| compound | symmetry | system | theory | μ_spin(q = +4) [μ_B] | μ_spin(q = +3) [μ_B] | μ_spin(q = +2) [μ_B] | μ_spin(q = -1) [μ_B] | μ_spin(q = -2) [μ_B] |
|---|---|---|---|---|---|---|---|---|
| rhombohedral lanthanum aluminium oxide | No. 167 | Mg_Al-N_O pair | HSE06 | 0 | 1 | 0 | 1 | 0 |